[r2SCAN meta-GGA] Al2 Bi5 La1 O12 in Cm: mean Bi-site bond distance (CN = 7) = 2.502 Å